First-principles data

LAK on r2SCAN geometries run on amorphous InGaO_x (In/Ga = 1/2), Ga atom (neighbours O at 1.79, 1.89 and 1.90 Å; H at 1.53 Å; nearest metal Ga at 3.06 Å; 1.53 Å from the defect) at interstitial H (charge -1; as H on metal; nearest metals Ga at 1.5 Å, Ga at 1.9 Å, Ga at 2.8 Å, In at 3.0 Å and Ga at 3.1 Å) (remark: such values missed their lab check; a learned potential made the glass; usually not the lowest form at this charge) finished: quadrupole coupling C_Q of ⁷¹Ga = -31.7 MHz, field-gradient asymmetry η = 0.36
LAK on r2SCAN geometries run on amorphous GaZnO_x (Ga/Zn = 2/1), Ga atom (bonded to 4 O; 3.26 Å from the defect) at an O vacancy holding one H (charge -1; as H on metal; the missing O was bonded to 2 Ga and 1 Zn; nearest metals Ga at 1.8 Å, Ga at 1.9 Å, Ga at 3.1 Å, Ga at 3.1 Å and Zn at 3.3 Å) (remark: such values missed their lab check; a learned potential made the glass; metals trap two of the electrons; the sign means little, as η is near 1) finished: quadrupole coupling C_Q of ⁷¹Ga = 10.6 MHz
r2SCAN with semicore states run on amorphous GaZnO_x (Ga/Zn = 5/1), Ga atom (bonded to 5 O at 1.84 to 2.00 Å), defect-free quenched configuration #8 (remark: such values missed their lab check; a learned potential made the glass; the sign means little, as η is near 1) finished: quadrupole coupling C_Q of ⁷¹Ga = -9.4 MHz
LAK on r2SCAN geometries run on amorphous InGaO_x (In/Ga = 1/5), Ga atom (bonded to 5 O; to 4 O without the defect; 3.97 Å from the defect) at interstitial H (charge -1; as a hydroxyl; nearest metals Ga at 2.2 Å, In at 2.6 Å, Ga at 2.8 Å, Ga at 2.8 Å and Ga at 3.1 Å) (remark: such values missed their lab check; a learned potential made the glass; metals trap two of the electrons, and in HSE06 such forms are almost never as stable as charge +1; includes a lasting rearrangement of the glass) finished: quadrupole coupling C_Q of ⁷¹Ga = 10.0 MHz
HSE06 on r2SCAN geometries run on amorphous InGaO_x (In/Ga = 1/1), Ga atom (bonded to 4 O; 3.89 Å from the defect) at interstitial H (charge -1; as H on metal; nearest metals In at 1.8 Å, In at 2.1 Å, In at 3.1 Å, Ga at 3.3 Å and Ga at 3.3 Å) (remark: such values missed their lab check; a learned potential made the glass; usually not the lowest form at this charge; includes a lasting rearrangement of the glass; the sign means little, as η is near 1) finished: quadrupole coupling C_Q of ⁷¹Ga = 16.9 MHz
r²SCAN run on a-InGaZnO (In:Ga:Zn = 1:4:1), Ga atom (bonded to 4 O; 3.80 Å from the defect) at an O vacancy (charge 0; the missing O was bonded to 3 Ga; nearest metals Ga at 1.5 Å, Ga at 1.7 Å, Ga at 2.5 Å, Ga at 3.3 Å and Ga at 3.5 Å) (remark: such values missed their lab check; a learned potential made the glass) finished: quadrupole coupling C_Q of ⁷¹Ga = -13.8 MHz, field-gradient asymmetry η = 0.57
HSE06 on r2SCAN geometries run on amorphous Ga2O3, Ga atom (with a share of the trapped electrons; neighbours O at 1.91, 1.91 and 1.94 Å; nearest metal Ga at 2.45 Å; 1.66 Å from the defect) at an O vacancy holding one H (charge -1; as H on metal; the missing O was bonded to 3 Ga; nearest metals Ga at 1.5 Å, Ga at 1.7 Å, Ga at 2.0 Å, Ga at 3.1 Å and Ga at 3.3 Å) (remark: such values missed their lab check; a learned potential made the glass; metals trap two of the electrons) finished: quadrupole coupling C_Q of ⁷¹Ga = -24.5 MHz, field-gradient asymmetry η = 0.49
HSE06 on r2SCAN geometries run on a-InGaZnO (In:Ga:Zn = 2:3:1), Ga atom (bonded to 4 O; 3.40 Å from the defect) (the higher in coupling of 2 such) at an O vacancy holding one H (charge -1; as H on metal; the missing O was bonded to 2 In, 1 Ga and 1 Zn; nearest metals In at 2.1 Å, Zn at 2.1 Å, Ga at 2.3 Å, In at 2.9 Å and Ga at 3.4 Å) (remark: such values missed their lab check; a learned potential made the glass; it may ionize in a larger cell; metals trap two of the electrons, and in HSE06 such forms are almost never as stable as charge +1) finished: quadrupole coupling C_Q of ⁷¹Ga = 11.7 MHz
r²SCAN run on amorphous GaZnO_x (Ga/Zn = 1/1), Ga atom (bonded to 4 O; 3.77 Å from the defect) at interstitial H (charge -1; as H on metal; nearest metals Ga at 1.6 Å, Zn at 1.7 Å, Zn at 2.7 Å, Ga at 2.7 Å and Ga at 3.2 Å) (remark: such values missed their lab check; a learned potential made the glass; usually not the lowest form at this charge; includes a lasting rearrangement of the glass) finished: quadrupole coupling C_Q of ⁷¹Ga = 22.4 MHz, field-gradient asymmetry η = 0.48
LAK on r2SCAN geometries run on a-InGaZnO (In:Ga:Zn = 3:2:1), Ga atom (bonded to 4 O; 2.57 Å from the defect) at interstitial H (charge -1; as a hydroxyl; nearest metals Ga at 2.6 Å, Ga at 2.6 Å, In at 2.6 Å, Ga at 2.6 Å and In at 2.7 Å) (remark: such values missed their lab check; a learned potential made the glass; it may ionize in a larger cell; metals trap two of the electrons, and in HSE06 such forms are almost never as stable as charge +1) finished: quadrupole coupling C_Q of ⁷¹Ga = 14.2 MHz
LAK on r2SCAN geometries run on a-InGaZnO (In:Ga:Zn = 1:2:1), Ga atom (bonded to 5 O at 1.83 to 2.05 Å), defect-free quenched configuration #5 (remark: such values missed their lab check; a learned potential made the glass) finished: quadrupole coupling C_Q of ⁷¹Ga = -20.7 MHz